{"compound": "otherwise H-covered Si(110)", "system": "reaction SiH3Cl(g) → SiH2Cl* + H* (dissociative adsorption) at two top atoms that surface each other across a trough (bare Si and bare Si), 1.25 nm² cell", "method": "transition-state theory on r2SCAN+rVV10", "remark": "this method missed its lab check on barriers", "log10 r (r in s⁻¹ per free site), from the gas phase at 1 Torr and 400 °C": 2.8, "log10 r (r in s⁻¹ per free site), from the gas phase at 1 Torr and 600 °C": 2.8, "log10 r (r in s⁻¹ per free site), from the gas phase at 1 Torr and 800 °C": 2.8, "log10 r (r in s⁻¹ per free site), from the gas phase at 1 Torr and 1000 °C": 2.9, "common logarithm of the rate constant in s⁻¹ for the adsorbed reactant to cross the barrier at 400 °C": 10.9, "common logarithm of the rate constant in s⁻¹ for the adsorbed reactant to cross the barrier at 600 °C": 11.1}
{"compound": "α-cristobalite SiO2(101) with 4.9 F per nm²", "system": "etch step (*O)3SiF + ClF3(g) → (*O)2SiF2 + *OClF2 (ClF3 breaking the Si-O back bond), 1.63 nm² cell", "method": "transition-state theory on RPBE//r2SCAN+rVV10", "remark": "r2SCAN+rVV10 missed its lab check on barriers; a lower path may exist", "log₁₀ of the barrier-crossing rate (s⁻¹ per free site) from the gas phase at 25 °C and 1 Torr": -20.3, "log₁₀ of the barrier-crossing rate (s⁻¹ per free site) from the gas phase at 250 °C and 1 Torr": -11.3, "log₁₀ of the barrier-crossing rate (s⁻¹ per free site) from the gas phase at 600 °C and 1 Torr": -6.4}